DFT results

formula & space group & case & method & remark & result & observed \\
\hline
CoI3 & R-3, rhombohedral & under 4.5 GPa pressure & r2SCAN+rVV10 & - & a 6.440 Å; unit-cell parameter c 17.99 Å; volumetric mass density 6.780 g cm⁻³; average nearest-neighbor distance 2.551 Å; shortest I–neighbor distance in the first coordination shell 2.551 Å; maximum distance from I to its first-shell neighbors 2.557 Å & - \\
AgHg2InSe4 & I-42m, tetragonal & - & r2SCAN & - & a 6.167 Å; unit-cell parameter c 12.12 Å; volumetric mass density 6.771 g cm⁻³; average nearest-neighbor distance 2.634 Å; shortest Ag–neighbor distance in the first coordination shell 2.647 Å; maximum distance from Ag to its first-shell neighbors 2.647 Å & - \\
Na4AuIBrCl & P2/m, monoclinic & uniaxial strain ε = -0.8% along [001] & r2SCAN & - & a 7.300 Å; cell parameter along the b axis 4.238 Å; unit-cell parameter c 7.395 Å; volumetric mass density 4.083 g cm⁻³; average nearest-neighbor distance 2.933 Å; shortest Au–neighbor distance in the first coordination shell 3.030 Å & - \\
SiS2F5 & C2/m, monoclinic & - & r2SCAN+D3(BJ) & doubtful & a 12.35 Å; unit-cell parameter c 5.425 Å & - \\
Ti2Pt2GeSi & R3m, rhombohedral & biaxially strained by -2% in the (0001) plane & r2SCAN & - & a 4.092 Å; unit-cell parameter c 41.59 Å; volumetric mass density 9.688 g cm⁻³; average nearest-neighbor distance 2.524 Å; shortest Ge–neighbor distance in the first coordination shell 2.536 Å; maximum distance from Ge to its first-shell neighbors 2.605 Å & - \\
In2Bi2Se5 & P-3m1, trigonal & - & r2SCAN+D3(BJ) & - & a 4.163 Å; unit-cell parameter c 16.22 Å; volumetric mass density 7.112 g cm⁻³; average nearest-neighbor distance 2.875 Å; shortest Bi–neighbor distance in the first coordination shell 2.846 Å; maximum distance from Bi to its first-shell neighbors 3.109 Å & - \\
YScAl2N4 & C2/m & - & r2SCAN & - & a 10.20 Å; cell parameter along the b axis 3.095 Å; unit-cell parameter c 5.494 Å; volumetric mass density 4.733 g cm⁻³; average nearest-neighbor distance 2.110 Å; conventional unit-cell parameter β 99.26 ° & - \\
PtS2Cl2 & C2/m, monoclinic & uniaxial strain ε = +2.4% along [010] & HSE06+D3 & - & a 13.80 Å; cell parameter along the b axis 3.669 Å; unit-cell parameter c 4.267 Å; volumetric mass density 5.128 g cm⁻³; average nearest-neighbor distance 2.210 Å; shortest S–neighbor distance in the first coordination shell 2.060 Å & - \\
CsNaCdO2 & C2/m, monoclinic & - & HSE06 & - & a 12.56 Å; cell parameter along the b axis 3.844 Å; unit-cell parameter c 9.306 Å; volumetric mass density 5.215 g cm⁻³; average nearest-neighbor distance 2.401 Å; conventional unit-cell parameter β 121.7 ° & - \\
TaVSn2 & I4mm, tetragonal & under 1 GPa pressure & r2SCAN & - & a 3.313 Å; unit-cell parameter c 14.99 Å; volumetric mass density 9.470 g cm⁻³; average nearest-neighbor distance 2.765 Å; shortest Sn–neighbor distance in the first coordination shell 2.840 Å; maximum distance from Sn to its first-shell neighbors 3.313 Å & - \\
Ti3MoGa2 & P4/mmm & - & r2SCAN & - & a 3.221 Å; unit-cell parameter c 9.098 Å; volumetric mass density 6.667 g cm⁻³; average nearest-neighbor distance 2.723 Å & - \\
Zr3S5Se & R3 & - & r2SCAN+rVV10 & - & a 6.396 Å; unit-cell parameter c 17.81 Å; volumetric mass density 4.049 g cm⁻³; average nearest-neighbor distance 2.578 Å & - \\
InGa4As2Sb3 & R3m, rhombohedral & uniaxial strain ε = +0.75% along [0001] & r2SCAN & - & a 4.266 Å; unit-cell parameter c 52.69 Å; volumetric mass density 5.453 g cm⁻³; average nearest-neighbor distance 2.567 Å; shortest In–neighbor distance in the first coordination shell 2.632 Å; maximum distance from In to its first-shell neighbors 2.849 Å & - \\
Ti2SiGe & P2/m & - & r2SCAN & - & a 2.862 Å; cell parameter along the b axis 3.773 Å; unit-cell parameter c 5.727 Å; volumetric mass density 5.365 g cm⁻³; average nearest-neighbor distance 2.612 Å; conventional unit-cell parameter β 100.5 ° & - \\
Y2In2GaN5 & R-3m, rhombohedral & - & HSE06 & - & a 3.329 Å; unit-cell parameter c 39.44 Å; volumetric mass density 7.203 g cm⁻³; average nearest-neighbor distance 2.314 Å; shortest N–neighbor distance in the first coordination shell 2.241 Å; maximum distance from N to its first-shell neighbors 2.365 Å & - \\
2H-VSe2 & P63/mmc, hexagonal & - & r2SCAN+rVV10 & - & a 3.333 Å; unit-cell parameter c 12.86 Å; volumetric mass density 5.608 g cm⁻³; average nearest-neighbor distance 2.492 Å & - \\
LaPdInGa2 & F222 & - & r2SCAN & - & a 6.142 Å; cell parameter along the b axis 6.153 Å; unit-cell parameter c 11.14 Å; volumetric mass density 7.883 g cm⁻³; average nearest-neighbor distance 2.721 Å; average distance between Pd and its 4 nearest neighbours 2.666 Å & - \\
YGaAlAs3 & C2221, orthorhombic & - & HSE06 & - & a 6.067 Å; unit-cell parameter c 5.954 Å; volumetric mass density 4.309 g cm⁻³; average nearest-neighbor distance 2.529 Å; average distance between Al and its 4 nearest neighbours 2.505 Å & - \\
GaAl2N3 & P3m1 & -1% uniaxial strain along [0001] & r2SCAN & - & a 3.126 Å; unit-cell parameter c 7.570 Å; volumetric mass density 4.295 g cm⁻³; average nearest-neighbor distance 1.889 Å; shortest Ga–neighbor distance in the first coordination shell 1.927 Å; maximum distance from Ga to its first-shell neighbors 1.949 Å & - \\
Mn2BiS & C2/m, monoclinic & - & r2SCAN & - & a 6.536 Å; cell parameter along the b axis 3.775 Å; unit-cell parameter c 7.070 Å; volumetric mass density 7.021 g cm⁻³; average nearest-neighbor distance 2.681 Å; average distance between S and its 6 nearest neighbours 2.605 Å & - \\
MgSeO4 & I-4 & - & r2SCAN & - & a 5.367 Å; unit-cell parameter c 7.710 Å; volumetric mass density 2.501 g cm⁻³; average nearest-neighbor distance 1.688 Å; shortest O–neighbor distance in the first coordination shell 1.637 Å; maximum distance from O to its first-shell neighbors 1.637 Å & - \\
S & Cmme, orthorhombic & - & rev-vdW-DF2 & - & a 3.891 Å; cell parameter along the b axis 9.684 Å; unit-cell parameter c 5.123 Å; volumetric mass density 2.207 g cm⁻³; average nearest-neighbor distance 1.902 Å & S (S8 molecular solid, Fddd): density = 2.07 g/cm³ (298 K) \\
Cs2BaCaZnSe4 & Cm & +2% biaxial strain in the (010) plane & r2SCAN & - & a 18.17 Å; cell parameter along the b axis 4.493 Å; unit-cell parameter c 8.808 Å; volumetric mass density 4.036 g cm⁻³; average nearest-neighbor distance 2.920 Å; shortest Ca–neighbor distance in the first coordination shell 2.775 Å & - \\
Cs2RbTlF4 & P2/m, monoclinic & - & HSE06 & - & a 7.180 Å; cell parameter along the b axis 4.148 Å; unit-cell parameter c 7.194 Å; volumetric mass density 5.187 g cm⁻³; average nearest-neighbor distance 2.899 Å; conventional unit-cell parameter β 109.3 ° & - \\